## Hf2TaSe4Te2 [No. 156]
rVV10 results
formation energy: -0.90 eV/atom